BiYC$_{3}$N$_{6}$ (R3c, No. 161)
functional: r²SCAN
average electron effective mass: 1.01 mₑ